First-principles data

- interstitial H in amorphous In-Sn-Zn oxide (In:Sn:Zn = 3:1:2): r²SCAN (remark: a learned potential made the glass; not checked against measurements; the RPA puts such levels lower in energy; some of its traps are shallow in r2SCAN, and may ionise in a larger cell) standard deviation over sites of the Fermi level at which charge states +1 and -1 have equal formation energy 0.14 eV, σ of ε(+1/-1) over sites, after any downhill hop at each charge 0.13 eV
- an O vacancy holding one H in amorphous In-Ga-Sn-Zn oxide (In:Ga:Sn:Zn = 2:1:1:2): r²SCAN (remark: a learned potential made the glass; not checked against measurements; the RPA puts such levels lower in energy; some of its traps are shallow in r2SCAN, and may ionise in a larger cell; at some sites another trap is over 1 eV lower) standard deviation over sites of the Fermi level at which charge states +1 and -1 have equal formation energy 0.26 eV, σ of ε(+1/-1) over sites, after any downhill hop at each charge 0.28 eV
- H at an interstitial site in amorphous In-Al oxide (In:Al = 2:1 at. ratio): HISS (remark: a learned potential made the glass; not checked against measurements) standard deviation over sites of the (+1/-1) transition level (only hydride configurations counted for charge -1) 0.19 eV
- H at an interstitial site in amorphous In-Sc oxide (In:Sc = 5:1 at. ratio): HISS (remark: a learned potential made the glass; not checked against measurements) standard deviation over sites of the (+1/-1) transition level (only hydride configurations counted for charge -1) 0.19 eV